DFT results

| Compound | Symmetry | System | Functional | Electron affinity [eV] |
|---|---|---|---|---|
| SnBi2Te4(10-17) surface | R-3m | Te-terminated, with Bi2SnTe2 beneath, from the bulk band edges | DFT-HSE06 | 4.0 |
| N2H8VOF4(1 0 0) surface | Pna2_1 | terminated by a half layer of H, with NH2 (out of NH2V), O, 2 F (out of HF2), H (out of HF2), V (out of NH2V), H, H, a half layer of H and H beneath, from the bulk band edges | DFT-HSE06 | 2.3 |